crystal & system & functional & remark & result \\
\hline
SiH$_3$SiH$_2$* fragmentation step giving SiH$_3$* + SiH$_2$* on an Ru(10$\bar{1}$5) slab & - & harmonic transition-state theory on RPBE//rev-vdW-DF2 & an adsorbate has partly split; a lower path, on which other bonds change too, may exist & log10(k$_f$/s⁻¹) at 200 °C 9.8; log10(k$_f$/s⁻¹) at 300 °C 10.3; log10(k$_f$/s⁻¹) at 400 °C 10.7 \\
elementary step CH$_4$* + * → CH$_3$* + H* on θ-CuAl$_2$(001) with Al termination & - & harmonic transition-state theory on r2SCAN+rVV10//rev-vdW-DF2 & the same calculation in rev-vdW-DF2 missed its lab check on barriers & log10(k$_f$/s⁻¹) at 200 °C -2.8; log10(k$_f$/s⁻¹) at 300 °C -0.5; log10(k$_f$/s⁻¹) at 400 °C 1.1; base-10 logarithm of the per-site reverse rate constant in s⁻¹ at 300 °C and unit coverages 3.1; log10 γ at 300 °C, γ = reaction probability per gas-surface collision -11.9 \\
*BN(CH$_3$)$_2$ → *N(CH$_3$)$_2$ + *B over Mo(111) & - & harmonic transition-state theory on optB88-vdW//rev-vdW-DF2 & the same calculation in rev-vdW-DF2 missed its lab check on barriers & log10(k$_f$/s⁻¹) at 200 °C 2.2; log10(k$_f$/s⁻¹) at 300 °C 4.2; log10(k$_f$/s⁻¹) at 400 °C 5.5 \\
step in which surface-bound Al(N(CH$_3$)$_2$)3 and CoCl$_2$ react to leave Al(N(CH$_3$)$_2$)3Cl and CoCl bound to the (110) face of CoAl terminated by aluminum and cobalt & - & harmonic transition-state theory on RPBE//rev-vdW-DF2 & the barrier may be far too high, as the path may not begin at the reactant's lowest pose & log10 of the forward reaction rate per site in s⁻¹ at unit coverages and 200 °C -3.9; log10 of the forward reaction rate per site in s⁻¹ at unit coverages and 300 °C -1.1; log10 of the forward reaction rate per site in s⁻¹ at unit coverages and 400 °C 0.9 \\
elementary step cyclo[C(CH$_2$CH$_3$)(SiCl$_3$)CHCHCHCH]* → C5H4Et* + SiCl$_3$* on the silicon-terminated NiSi$_2$(111) surface & - & harmonic transition-state theory on optB88-vdW//rev-vdW-DF2 & the same calculation in rev-vdW-DF2 missed its lab check on barriers & log10(k$_f$/s⁻¹) at 200 °C 0.1; log10(k$_f$/s⁻¹) at 300 °C 2.7; log10(k$_f$/s⁻¹) at 400 °C 4.6; base-10 logarithm of the per-site reverse rate constant in s⁻¹ at 300 °C and unit coverages -6.9; log10 γ at 300 °C, γ = reaction probability per gas-surface collision -7.6 \\
*CH$_2$NH → *CH$_2$N + *H over Co(0001) & - & harmonic transition-state theory on rev-vdW-DF2 & this method missed its lab check on barriers & log10(k$_f$/s⁻¹) at 200 °C 6.8; log10(k$_f$/s⁻¹) at 300 °C 7.9; log10(k$_f$/s⁻¹) at 400 °C 8.8; base-10 logarithm of the per-site reverse rate constant in s⁻¹ at 300 °C and unit coverages 3.0; log10 γ at 300 °C, γ = reaction probability per gas-surface collision 0.0 \\
CH$_3$OH* + F* -> CH$_3$O* + HF* on Ir (111) & - & harmonic transition-state theory on rev-vdW-DF2 & this method missed its lab check on barriers; a lower minimum lies just before the saddle & log10 of the forward reaction rate per site in s⁻¹ at unit coverages and 200 °C 12.3; log10 of the forward reaction rate per site in s⁻¹ at unit coverages and 300 °C 12.6; log10 of the forward reaction rate per site in s⁻¹ at unit coverages and 400 °C 12.8 \\
elementary step *NH → *H + *N on the Si-terminated (10$\bar{1}$2) surface of NbSi$_2$ & - & harmonic transition-state theory on r2SCAN+rVV10//rev-vdW-DF2 & the same calculation in rev-vdW-DF2 missed its lab check on barriers; the surface itself rearranges & log10(k$_f$/s⁻¹) at 200 °C -1.4; log10(k$_f$/s⁻¹) at 300 °C 1.2; log10(k$_f$/s⁻¹) at 400 °C 3.0; base-10 logarithm of the per-site reverse rate constant in s⁻¹ at 300 °C and unit coverages 1.9 \\
CH$_3$N(C)CH$_3$* + O* -> CH$_3$N(C)CH$_2$* + OH* on W (110) & - & harmonic transition-state theory on RPBE//rev-vdW-DF2 & - & log10 of the forward reaction rate per site in s⁻¹ at unit coverages and 200 °C -2.8; log10 of the forward reaction rate per site in s⁻¹ at unit coverages and 300 °C -0.2; log10 of the forward reaction rate per site in s⁻¹ at unit coverages and 400 °C 1.7; base-10 logarithm of the per-site reverse rate constant in s⁻¹ at 300 °C and unit coverages 9.0 \\
reaction W((CH3)3CN)2(N(CH3)2)2* → W((CH3)3CN)(N(CH3)2)2* + (CH3)3CN* on Si-terminated tetragonal WSi2(112) & - & harmonic transition-state theory on r2SCAN+rVV10//rev-vdW-DF2 & the same calculation in rev-vdW-DF2 missed its lab check on barriers & log10(k$_f$/s⁻¹) at 200 °C -5.8; log10(k$_f$/s⁻¹) at 300 °C -2.7; log10(k$_f$/s⁻¹) at 400 °C -0.6; base-10 logarithm of the per-site reverse rate constant in s⁻¹ at 300 °C and unit coverages -17.3; log10 γ at 300 °C, γ = reaction probability per gas-surface collision 0.0 \\
CH$_2$CH* → CH$_2$C* + H* on the Si-terminated Mo$_3$Si(110) surface & - & harmonic transition-state theory on optB88-vdW//rev-vdW-DF2 & the same calculation in rev-vdW-DF2 missed its lab check on barriers & log10(k$_f$/s⁻¹) at 200 °C 7.2; log10(k$_f$/s⁻¹) at 300 °C 8.2; log10(k$_f$/s⁻¹) at 400 °C 9.0; base-10 logarithm of the per-site reverse rate constant in s⁻¹ at 300 °C and unit coverages 10.6 \\
reaction Ni(CH$_2$CHCH$_2$)$_2$* → Ni(CH$_2$CHCH$_2$)* + CH$_2$CHCH$_2$* on Ni-terminated δ-Ni$_2$Si(100) (axes b < a < c) & - & harmonic transition-state theory on r2SCAN+rVV10//rev-vdW-DF2 & the same calculation in rev-vdW-DF2 missed its lab check on barriers & log10(k$_f$/s⁻¹) at 200 °C 11.4; log10(k$_f$/s⁻¹) at 300 °C 11.7; log10(k$_f$/s⁻¹) at 400 °C 12.0; base-10 logarithm of the per-site reverse rate constant in s⁻¹ at 300 °C and unit coverages 6.4; log10 γ at 300 °C, γ = reaction probability per gas-surface collision 0.0 \\
*MoOI$_2$ → *MoOI + *I on t-MoSi$_2$(112) (tetragonal phase, Si-terminated) & - & harmonic transition-state theory on RPBE//rev-vdW-DF2 & the surface itself rearranges; no saddle, as the path falls straight to the products & log10(k$_f$/s⁻¹) at 200 °C 13.0; log10(k$_f$/s⁻¹) at 300 °C 13.1; log10(k$_f$/s⁻¹) at 400 °C 13.1; base-10 logarithm of the per-site reverse rate constant in s⁻¹ at 300 °C and unit coverages 6.5 \\
CH$_2$N(CH$_2$)CHC(CH$_2$)O* fragmentation step giving CH$_2$NCHC(CH$_2$)O* + CH$_2$* on an Cu(111) slab & - & harmonic transition-state theory on r2SCAN+rVV10//rev-vdW-DF2 & the same calculation in rev-vdW-DF2 missed its lab check on barriers & log10(k$_f$/s⁻¹) at 200 °C 1.3; log10(k$_f$/s⁻¹) at 300 °C 3.5; log10(k$_f$/s⁻¹) at 400 °C 5.1; base-10 logarithm of the per-site reverse rate constant in s⁻¹ at 300 °C and unit coverages 5.0 \\
breakup of surface-bound SiBrI into surface-bound SiBr and I fragments on (021)-oriented, Si-terminated C49 TiSi$_2$ (crystal axes chosen so that a < c < b) & - & harmonic transition-state theory on RPBE//rev-vdW-DF2 & the saddle has no imaginary mode on a rigid slab & log10(k$_f$/s⁻¹) at 200 °C 12.0; log10(k$_f$/s⁻¹) at 300 °C 12.0; log10(k$_f$/s⁻¹) at 400 °C 12.1; base-10 logarithm of the per-site reverse rate constant in s⁻¹ at 300 °C and unit coverages 3.6 \\
*RhCl(PF3)2 → *Rh(PF3)2 + *Cl on CH3*-precovered Rh(111), 6.4 CH3* nm⁻² & slab cell with a surface area of 1.57 nm² & harmonic transition-state theory on rev-vdW-DF2 & this method missed its lab check on clean surfaces' barriers; the saddle has no imaginary mode on a rigid slab; may be too fast, as any rise to the separated fragments isn't counted & log10(k$_f$/s⁻¹) at 200 °C 9.4; log10(k$_f$/s⁻¹) at 300 °C 10.0; log10(k$_f$/s⁻¹) at 400 °C 10.5; log10 of the unblocked reaction probability per gas-surface encounter at 300 °C (no blocking by the layer) 0.0 \\